Computed values

Task: estimate the LDA result for TaIr3Mg2 [P4/mmm] (at 5 GPa).
Answer: atomic volume 14.5 Å^3/atom